Simulation summary

Crystal & Space group & System & Method & Remark & Result \\
\hline
CdSnSe2 & P4mm & - & LDA & - & D(E) averaged from about 0.2 eV below to about 0.2 eV above E$_F$ 0.266 states/eV per atom; mean Fermi velocity ⟨v$_F$⟩ 4.383 10⁵ m/s \\
PdNi$_3$Si$_2$ & P$\bar{3}$m1 & - & PBE & - & D(E) averaged from about 0.2 eV below to about 0.2 eV above E$_F$ 0.553 states/eV per atom \\
zeta′-Au$_5$Sn & - & -4.5% strain along [1$\bar{1}$00], no Poisson relaxation & PBE & - & D(E) averaged from about 0.2 eV below to about 0.2 eV above E$_F$ 0.258 states/eV per atom; E$_{strain}$ 20.20 meV per atom; applied uniaxial stress (σ > 0 for tension) -8.452 GPa \\
AlAg & C2/m & +0.5% equibiaxial strain in (100) & PBEsol & - & D(E) averaged from about 0.2 eV below to about 0.2 eV above E$_F$ 0.374 states/eV per atom; mean Fermi velocity ⟨v$_F$⟩ 9.325 10⁵ m/s \\
Hf$_4$Al$_2$CN & P$\bar{3}$m1 & - & TPSS & - & D(E) averaged from about 0.2 eV below to about 0.2 eV above E$_F$ 0.347 states/eV per atom \\
BaPd$_2$CSe & P4mm & - & SCAN & - & D(E) averaged from about 0.2 eV below to about 0.2 eV above E$_F$ 0.330 states/eV per atom \\
ZrNbCN & P4/mmm & -1.5% strain along [001], no Poisson relaxation & vdW-DF-cx & - & D(E) averaged from about 0.2 eV below to about 0.2 eV above E$_F$ 0.358 states/eV per atom; mean Fermi velocity ⟨v$_F$⟩ 7.862 10⁵ m/s; E$_{strain}$ 5.811 meV per atom; applied uniaxial stress (σ > 0 for tension) -11.02 GPa \\
SnGeSi & Imm2 & -1.6% equibiaxial strain in (100) & PBEsol & - & D(E) averaged from about 0.2 eV below to about 0.2 eV above E$_F$ 0.075 states/eV per atom; E$_{strain}$ 5.562 meV per atom; average in-plane normal stress (+ tensile, − compressive) -2.206 GPa \\
VNbC$_2$ & R$\bar{3}$m & - & RPBE & - & D(E) averaged from about 0.2 eV below to about 0.2 eV above E$_F$ 0.451 states/eV per atom; mean Fermi velocity ⟨v$_F$⟩ 4.689 10⁵ m/s \\
Zr$_2$InC MAX phase & P6$_3$/mmc & (0001) biaxial strain, ε$_∥$ = +2%, ε$_⊥$ = 0 & r²SCAN & doubtful: the average over energy may be far from the value at the Fermi level itself, and can even change the other way & D(E) averaged from about 0.2 eV below to about 0.2 eV above E$_F$ 0.268 states/eV per atom \\
Pd$_5$GaAs & P4/mmm & under uniaxial strain of +0.5% in the [110] direction & PBEsol & - & D(E) averaged from about 0.2 eV below to about 0.2 eV above E$_F$ 0.126 states/eV per atom; E$_{strain}$ 0.221 meV per atom; applied uniaxial stress (σ > 0 for tension) 1.012 GPa \\
Sr$_2$FeCuO$_6$ & Fm$\bar{3}$m & - & r²SCAN & - & D(E) averaged from about 0.2 eV below to about 0.2 eV above E$_F$ 0.414 states/eV per atom; degree of spin polarisation around E$_F$ -45.06 %; max. atomic spin moment m$_s$ 2.677 μ_B \\
MoGeSi & I4mm & -0.75% uniaxial strain along [001] & PBE & - & D(E) averaged from about 0.2 eV below to about 0.2 eV above E$_F$ 0.109 states/eV per atom; E$_{strain}$ 0.807 meV per atom; applied uniaxial stress (σ > 0 for tension) -2.635 GPa \\
WVS2Se2 & P3m1, trigonal & - & r²SCAN+rVV10 & - & D(E) averaged from about 0.2 eV below to about 0.2 eV above E$_F$ 0.115 states/eV per atom; degree of spin polarisation around E$_F$ -54.59 %; max. atomic spin moment m$_s$ 1.004 μ_B \\
TaVS$_5$ & I4mm & - & revPBE & - & D(E) averaged from about 0.2 eV below to about 0.2 eV above E$_F$ 0.584 states/eV per atom \\
TiTaNb2N4 & P3m1 & -1.5% biaxial strain in the (0001) plane & PBEsol & - & D(E) averaged from about 0.2 eV below to about 0.2 eV above E$_F$ 0.239 states/eV per atom; E$_{strain}$ 10.78 meV per atom; average in-plane normal stress (+ tensile, − compressive) -11.69 GPa \\
Pd$_2$GeSi & P2$_1$ & +1.5% equibiaxial strain in (100) & PBEsol & - & D(E) averaged from about 0.2 eV below to about 0.2 eV above E$_F$ 0.287 states/eV per atom; average in-plane normal stress (+ tensile, − compressive) 2.260 GPa \\
ZrSeTe & - & free-standing 2D crystal, in the MoSeTe lattice & PBE & - & D(E) averaged from about 0.2 eV below to about 0.2 eV above E$_F$ 1.035 states/eV per atom \\
Fe$_2$Co$_3$Pt & Cmmm & -2% equibiaxial strain in (001) & PBE & - & D(E) averaged from about 0.2 eV below to about 0.2 eV above E$_F$ 0.958 states/eV per atom; degree of spin polarisation around E$_F$ -66.45 %; max. atomic spin moment m$_s$ 2.807 μ_B; E$_{strain}$ 4.454 meV per atom; average in-plane normal stress (+ tensile, − compressive) -1.168 GPa \\
Cu$_2$ZnSiO$_4$ & P$\bar{3}$m1 & - & PBE & - & D(E) averaged from about 0.2 eV below to about 0.2 eV above E$_F$ 0.371 states/eV per atom; max. atomic spin moment m$_s$ 0.000 μ_B \\
GaAlNAs & Pmm2 & - & LDA & - & D(E) averaged from about 0.2 eV below to about 0.2 eV above E$_F$ 0.143 states/eV per atom \\
MgCu4Sn & F-43m & - & r²SCAN & - & D(E) averaged from about 0.2 eV below to about 0.2 eV above E$_F$ 0.143 states/eV per atom \\
TaSe$_2$ & P6$_3$/mmc & - & LDA & - & D(E) averaged from about 0.2 eV below to about 0.2 eV above E$_F$ 0.820 states/eV per atom \\
Zn4SSe3 & Pmm2 & - & LDA & - & D(E) averaged from about 0.2 eV below to about 0.2 eV above E$_F$ 0.182 states/eV per atom \\